DFT results

r2SCAN+U gives Ra2La2Cu2Ti2O11 (P4/mmm) a mean Bader charge (Ra) of 1.62 e, a mean Bader charge (La) of 2.15 e, a mean Bader charge (Cu) of 1.08 e, a mean Bader charge (Ti) of 2.36 e and a mean Bader charge (O) of -1.31 e.